{"formula": "tetragonal Y-Ag-Au-In compound YAgAuIn", "sg": "I-4m2", "xc": "RPA@r2SCAN", "excess enthalpy over a mechanical mixture of Fm-3m YAg2In and Fm-3m YAu2In [meV/atom]": -13.06}